Computed values

* AlN(10-10) surface terminated by one OH per top-layer Al and one H per top-layer N, reaction O-H* + WF6 → O-WF5* + HF (first ligand exchange), surface cell area 0.93 nm²: transition-state theory on ωB97M-V//r²SCAN+rVV10 (remark: r2SCAN+rVV10 missed its lab check on barriers; other bonds change too; the products lie above the transition state) log10 of the rate constant of crossing the barrier in s⁻¹ (from the adsorbed state, 100 °C) 8.0, log10 of the rate constant of crossing the barrier in s⁻¹ (from the adsorbed state, 200 °C) 9.1, log10 of the rate constant of crossing the barrier in s⁻¹ (from the adsorbed state, 300 °C) 9.9, log10 of the rate constant of crossing the barrier in s⁻¹ (from the adsorbed state, 400 °C) 10.4
* non-polar orthorhombic (Pbcn) Hf0.5Zr0.5O2 with Ta on 12.5% of the cation sites and N on 6.25% of the anion sites, stress-free, one quasi-random Hf14Zr14Ta4O60N4 cell: r²SCAN (remark: not checked against measurements) calculated band gap (counting any defect levels) 3.92 eV
* β-Ga2O3, Be(Ga)-H(i) associate, charge 0, on the Ga site with 4 O at 1.84 to 1.87 Å, atom: O with 1 Be at 1.69 Å and 3 Ga at 2.04 to 2.08 Å, 1.7 Å from the defect: HSE06 ΔSCF on r²SCAN geometries (remark: such values missed their lab check) core-level O 1s binding-energy shift (relative to the same site in the perfect crystal) -0.52 eV, core-level O 1s binding-energy shift (relative to the mean over O's sites in the perfect crystal) -0.42 eV
* interstitial In near the interface of amorphous HfO2 on amorphous In3GaZn2O8, 6.2 Å into the amorphous In3GaZn2O8 from interface 2, bonded to 6 O at charge +3: HSE06 (remark: one site in one model; shallow levels aren't counted; includes a wider rearrangement of the stack; the defect moves or rebonds away from this site) stable charge across the gap of amorphous In3GaZn2O8 3 e
* amorphous In-Ga-Zn oxide (In:Ga:Zn = 3:2:1), Zn atom (bonded to 5 O; 3.06 Å from the defect) at an O vacancy with one H 2.9 Å away (charge -1; as H on metal; the missing O was bonded to 1 In, 1 Ga and 2 Zn; the metals nearest to the vacant site are Ga at 1.7 Å, In at 1.9 Å, Zn at 2.2 Å, Zn at 2.3 Å and In at 3.6 Å): r²SCAN (remark: such values missed their lab check; a learned potential made the glass; it may ionize in a larger cell; metals trap two of the electrons, and in HSE06 such forms are almost never as stable as charge +1) quadrupole coupling C_Q of ⁶⁷Zn -11.3 MHz, field-gradient asymmetry η 0.68
* pristine Cu(111), surface Cu atom (bonded to 9 Cu, and to C of the adsorbate; 0.2 Å above the adsorbate-free surface's top heavy atom; one of 4 alike) beside intact adsorbed Co2(CO)8, areal coverage of 1.14 per square nanometer: RPBE ΔSCF on r²SCAN+rVV10 geometries (remark: its lab check passed, but had no case like this; at best metastable, as a reacted form is lower) core-level Cu 2p3/2 binding energy (from the Fermi level, calibrated to one measured line) 933.15 eV, core-level Cu 2p3/2 binding-energy shift (relative to the substrate's own line) 0.34 eV
* InP (F-43m, cubic), substitutional N on the P site at the P-core 90° Shockley partial, Burgers vector 1/6⟨112⟩, line along ⟨110⟩, glide plane (111), core structure: glide set, with the double-period reconstruction, one defect per 16.7 Å of line: HSE06 on r²SCAN geometries (remark: the same calculation in r2SCAN missed its lab check in Si) binding energy to the dislocation (positive if they attract, Fermi level 0.55 eV above the valence band) 0.72 eV, binding energy to the dislocation (positive if they attract, Fermi level 1.35 eV above the valence band) 0.90 eV
* CH3CH2I* → CH2CH2I* + H* on Ru(0001) precovered with 5.9 Cl/nm², 1.02 nm² surface supercell: RPBE//rev-vdW-DF2 (remark: the barrier may be too high, as the path starts above the reactants' lowest state) activation barrier from the adsorbed reactant 1.68 eV, reverse activation barrier from the separately adsorbed products 0.52 eV
* 1,3-cyclohexadiene on the Rh(111) surface with 7.9 CO/nm² preadsorbed, 1.01 nm² cell, chd: 1,3-cyclohexadiene: rev-vdW-DF2 (remark: this method missed its lab check on clean surfaces) adsorption energy (negative if bound) -1.78 eV, change in adsorption energy from the clean surface (positive if weaker) 0.62 eV
* sapphire (Al2O3), C(Al)-V(Al) associate, charge +2, spin 2, about C1 symmetry, nucleus: Al with 6 O at 1.83 to 2.01 Å, 1.86 Å from the atom with the most spin: r²SCAN on HSE06 geometries (remark: the ground state is unsure; the isotropic part lacks core polarization) isotropic ²⁷Al hyperfine coupling a -6.43 MHz, axial ²⁷Al hyperfine coupling b (A∥ = a + 2b) 0.26 MHz
* initially bare anatase TiO2(001), after replacing 0.8 O per nm² by S, 1.28 nm² cell: r²SCAN+rVV10 (remark: the starting surface has a lower form) mean Bader charge before the modification (surface Ti bonded to 1 S of the added atoms) 2.29 e, mean Bader charge after the modification (surface Ti bonded to 1 S of the added atoms) 2.22 e, mean length of the intact back bonds to O before the modification (surface Ti bonded to 1 S of the added atoms) 1.941 Å, mean length of the intact back bonds to O after the modification (surface Ti bonded to 1 S of the added atoms) 1.914 Å
* aqueous-phase hydrolysis of the Y-O linkage by H3O⁺ in the Y(OH)2(H2O)-OY(OH)2(H2O) cluster representing Y2O3, 3 extra explicit H2O, [etchant] = 1 M, hydrolysis pathway: ωB97M-V/SMD//B3LYP-D4 (remark: this method missed its lab check; the metal has fewer neighbors than in many solids, so may react far more easily than its film; the metal may hold too few waters; ωB97M-V's barriers on metals are below measured ones; forms with a further bridge, which can be much lower, were left out) Gibbs energy barrier at 25 °C (largest rise from the reactants or any minimum reached first) 44.3 kJ/mol, log10 of the Eyring rate per bond in s⁻¹ (25 °C, 1 mol/L of etchant) 5.0
* indium gallium oxide (amorphous, 1 In per 1 Ga), H atom (neighbours Ga at 1.56 Å (which has 3 O), Ga at 2.08 Å (4 O); nearest O at 2.39 and 2.51 Å) at an O vacancy with one H 3.0 Å away (charge +1; as H on metal; the missing O was bonded to 2 In and 2 Ga; the metals nearest to the vacant site are In at 2.2 Å, Ga at 2.4 Å, Ga at 2.4 Å, In at 2.8 Å and Ga at 3.4 Å): r²SCAN (remark: such values missed their lab check, which had only other elements; a learned potential made the glass) quadrupole coupling C_Q of ²H 0.076 MHz, field-gradient asymmetry η 0.20
* zinc-blende SiC (3C, F-43m) with 3.12% Cd substitution on the C sublattice (1.5×10²¹ dopants/cm³), periodic neutral impurities, r2SCAN lattice of the undoped host, spin-orbit coupling neglected: LAK on r²SCAN geometries (remark: not checked against measurements; its carriers are neither clearly free nor bound; the conduction band edge is ill-defined) shift on doping of the lowest level into which the conduction band edge splits (minority spin) -0.254 eV, spectral weight of the lowest level into which the conduction band edge splits (minority spin) 27 %, shift on doping of the second-lowest level into which the conduction band edge splits (minority spin) 0.232 eV, spectral weight of the second-lowest level into which the conduction band edge splits (minority spin) 63 %
* initially bare Ge(100), with buckled dimers (p(2×2)), then modified (added F: 15.6 per nm²), recoil ejection of GeF3 from the surface, kick along the outward normal to the group GeF3 as a whole, which has 1 Ge-Ge bond to the surface and whose Ge lies 1.12 Å below the highest atom, 1.28 nm² cell at 0 K, one trajectory after a recoil of 3.807 eV: r²SCAN molecular dynamics gain in potential energy (at 24.39 fs) 0.74 eV, gain in potential energy (at 50.54 fs) 1.52 eV, gain in potential energy (at 79.96 fs) 2.16 eV, gain in potential energy (at 125.73 fs) 2.82 eV, gain in potential energy (at 184.57 fs) 3.17 eV
* hydrogen in-diffusion at the ferromagnetic nickel(100) surface, 1.8 × 10¹⁴ H atoms/cm², migration from the most favorable site no deeper than 2.15 Å to the most favorable one 2.15–4.3 Å deep: r²SCAN+rVV10 on rescaled rev-vdW-DF2 geometries (remark: the same calculation in rev-vdW-DF2 missed its lab check) overall barrier (without zero-point energy) 0.34 eV
* (101)-oriented alpha-cristobalite SiO2 with 4.9 Q3 Si-OH surface sites per nm², band of the antisymmetric Si-H stretch of SiH2 bonded to Cl and O (one mode per cell) at the reacting site after the step O-SiMe3* + SiH2Cl2 → O-SiH2Cl* + SiMe3Cl (earlier: SiMe3(NMe2) binds at O-H and loses NMe2 as HNMe2), 1.6 nm² supercell: rev-vdW-DF2 (remark: not checked against measurements; the product may have lower forms) infrared intensity (per cell, field normal to the surface) 0.2 km/mol
* GaAs(110) terminated by one OH per surface Ga atom and one H per surface As atom, recoil ejection of H from the surface, outermost H coordinated to 1 O of the surface, kicked straight out along the normal, lateral cell area 1.35 nm², 0 K: r²SCAN+rVV10 on r²SCAN geometries (remark: not checked against measurements) frozen-atom removal energy (to take neutral H far away with every atom frozen) 5.12 eV
* Si3Ge (P-4m2) doped with beryllium to 7.5×10²⁰ cm⁻³ (2.08% of the silicon sites), ordered alloy host, neutral dopants in a periodic supercell, site with 2 Si and 2 Ge neighbors, lattice fixed at undoped r2SCAN values, C2v site: r²SCAN (remark: the same calculation in HSE06 missed its lab check; another form is close in energy, and other methods may prefer it) change from spin-orbit coupling in the optical effective mass (undoped host with as many holes in rigid bands) 2 %
* single Sc_Si defect in the first atomic layer of Ni/Si-terminated NiSi(010), indexed with b < a < c: RPBE on rescaled rev-vdW-DF2 geometries (remark: the same calculation in rev-vdW-DF2 missed its lab check on pure metals) substitution energy (Sc taken from solid Sc, Si returned to solid Si) -0.91 eV, segregation energy (from the like site 5.0 Å deep, negative if this site is favored) -1.28 eV
* amorphous In-Ga oxide (In:Ga = 1:2), O atom (bonded to 3 In and 1 Ga at 1.93 to 2.33 Å), defect-free, quenched sample 7: HSE06 on r²SCAN geometries (remark: such values missed their lab check; a learned potential made the glass) quadrupole coupling C_Q of ¹⁷O 2.23 MHz
* a-InGaZnO4 surface with an areal OH density of 6.9 × 10¹⁴ cm⁻², reaction O-H* + SiH2Cl2 → O-SiH2Cl* + HCl (first ligand exchange), 1.16 nm² surface cell: RPBE//r²SCAN+rVV10 (remark: not checked against measurements; one patch of a glass that a learned potential made) adsorption energy before reaction (negative if bound) 0.27 eV, reaction energy (from the separated reactants to the separated products) -0.17 eV, reaction energy (from the separated reactants to the separated products, at the best site found) -0.05 eV, reaction energy (from the separated reactants to the adsorbed products, before desorption) -0.16 eV, desorption energy of the gaseous product -0.01 eV
* gaseous NbO, name: niobium monoxide: binary-encounter-Bethe (BEB) theory on G0W0 levels//ωB97X-D3(BJ) (remark: not checked against measurements) total electron-impact ionization cross section at 50 eV 7.74 Å², total electron-impact ionization cross section at 70 eV 7.89 Å², total electron-impact ionization cross section at 100 eV 7.56 Å², total electron-impact ionization cross section at 200 eV 5.98 Å², total electron-impact ionization cross section at 500 eV 3.54 Å², total electron-impact ionization cross section at 1000 eV 2.15 Å²
* a 4-atom Nb cluster on bare TiN(111), ending in Ti, unreacted with the surface: r²SCAN+rVV10 (remark: this method missed its lab check; the slab's magnetism may be an artefact) energy of the heaped or upright form less the flat-lying form 1.46 eV